First-principles data

HSE06 gives CsRb3Ag2PAs (space group Pm) an energy of mixing from Cs4Ag2PAs and Rb4Ag2PAs in the Amm2 structure of 5.032 meV/atom.